formula; system; functional; remark; result
bare monoclinic HfO2(-111) substrate; ordered monolayer of the phosphonic acid C10H6F17O3P (R-PO(OH)2 → RPO3H* + H*, R = 1H,1H,2H,2H-perfluorodecyl, H* on a surface anion); r2SCAN+rVV10 on rev-vdW-DF2 geometries; "not checked against measurements; a small difference, which magnifies errors; at one density or more, protons moved, so the layer isn't quite the equation's product"; incremental reaction energy per added molecule (2.29 → 3.44 nm⁻², negative if exothermic) -2.9 eV
amorphous Al2O3 surface with an OH density of 7.2 nm⁻²; inhibitor layer of acetic acid (bound by AcOH + OH* → C2H3O2* + H2O), in-plane cell area 1.11 nm²; optB88-vdW//r2SCAN+rVV10; "r2SCAN+rVV10 missed its lab check on layers' densities and losses; one patch of a glass that a learned potential made; the full layer is unfavourable at 200 °C and 100 Pa; the slab has a lower form"; "incremental reaction energy per molecule from 4.5 to 5.4 molecules per nm² -0.04 eV; incremental reaction energy per molecule from 5.4 to 6.3 molecules per nm² 0.32 eV"